{"formula": "tin magnesium oxide Sn3MgO4", "sg": "Amm2, No. 38", "case": "+0.8% (001) biaxial strain", "xc": "PBE+D3(BJ)", "calculated band gap [eV]": 0.9}
{"formula": "lanthanum yttrium aluminum oxide LaYAl2O6", "sg": "R32, No. 155", "case": "applied [1-100]–[0001] shear of +1.8%", "xc": "HSE06@PBE", "calculated band gap [eV]": 6.0}